crystal	symmetry	case	method	remark	result
molybdenum (Mo)	No. 229	random distribution of F on the Mo sublattice, 12.0 per 100 lattice sites, atoms at rest, averaged over directions	r2SCAN + Kubo-Greenwood on PBEsol geometries	the lattice partly rebuilt itself on relaxing	residual electrical resistivity 90.1 micro-ohm cm; residual electrical resistivity normalized by defect concentration 7.5 μΩ cm per % of sites
iridium (Ir)	No. 225	random distribution of I on the Ir sublattice, 5.8 per 100 lattice sites, atoms at rest, averaged over directions	LDA + Kubo-Greenwood on PBEsol geometries	-	residual electrical resistivity 29.8 micro-ohm cm; residual electrical resistivity normalized by defect concentration 5.2 μΩ cm per % of sites
trimolybdenum silicide (Mo3Si)	No. 223	randomly located oxygen interstitial defects (O_i), 12.0 per 100 lattice sites, atoms at rest, averaged over directions	r2SCAN + Kubo-Greenwood on PBEsol geometries	not checked against measurements; the interstitials may not be on their most stable site; another site could change it twofold or more	residual electrical resistivity 111 micro-ohm cm; residual electrical resistivity normalized by defect concentration 9.3 μΩ cm per % of sites
Cu	Fm-3m	randomly placed W atoms on Cu sites, 2.9 per 100 lattice sites, atoms at rest, averaged over directions	r2SCAN + Kubo-Greenwood on PBEsol geometries	over 15% unsure, as the sampled cells differ	residual electrical resistivity 41.0 micro-ohm cm; residual electrical resistivity normalized by defect concentration 14 μΩ cm per % of sites
copper dialuminide (CuAl2)	No. 140	random distribution of Cl on the Al sublattice, 6.2 per 100 lattice sites, or 9% of the Al sites, atoms at rest, averaged over directions	r2SCAN + Kubo-Greenwood on PBEsol geometries	the lattice partly rebuilt itself on relaxing	residual electrical resistivity 67.1 micro-ohm cm; residual electrical resistivity normalized by defect concentration 11 μΩ cm per % of sites
rhodium (Rh)	No. 225	random distribution of Mg on the Rh sublattice, 12.0 per 100 lattice sites, atoms at rest, averaged over directions	LDA + Kubo-Greenwood on PBEsol geometries	-	residual electrical resistivity 40.1 micro-ohm cm; residual electrical resistivity normalized by defect concentration 3.3 μΩ cm per % of sites
TiSi2	Fddd	randomly placed Co atoms on Ti sites, 2.9 per 100 lattice sites, or 9% of the Ti sites, atoms at rest, averaged over directions	LDA + Kubo-Greenwood on PBEsol geometries	-	residual electrical resistivity 116 micro-ohm cm; residual electrical resistivity normalized by defect concentration 41 μΩ cm per % of sites
NiSi2	Fm-3m	randomly placed Al atoms on Si sites, 2.9 per 100 lattice sites, or 4% of the Si sites, atoms at rest, averaged over directions	LDA + Kubo-Greenwood on PBEsol geometries	over 15% unsure, as the sampled cells differ; the extrapolation to zero broadening is over 20% unsure	residual electrical resistivity 6.2 micro-ohm cm; residual electrical resistivity normalized by defect concentration 2.1 μΩ cm per % of sites
structurally amorphous Co35Ta65	-	melt-quenched, begun with parallel moments, atoms at rest, two spin channels in parallel	PBEsol + Kubo-Greenwood	this method missed its lab check on glasses; spin mixing could raise it; a learned potential made the glass	ρ0 134 micro-ohm cm
cobalt disilicide (CoSi2)	No. 225	random distribution of F on the Co sublattice, 2.9 per 100 lattice sites, or 9% of the Co sites, atoms at rest, averaged over directions	PBEsol + Kubo-Greenwood	many defects may have changed form on relaxing; not fully relaxed	residual electrical resistivity 71.3 micro-ohm cm; residual electrical resistivity normalized by defect concentration 25 μΩ cm per % of sites
NiAl	Pm-3m	randomly placed Ag atoms on Al sites, 11.8 per 100 lattice sites, or 24% of the Al sites, atoms at rest, averaged over directions	r2SCAN + Kubo-Greenwood on PBEsol geometries	-	residual electrical resistivity 16.4 micro-ohm cm; residual electrical resistivity normalized by defect concentration 1.4 μΩ cm per % of sites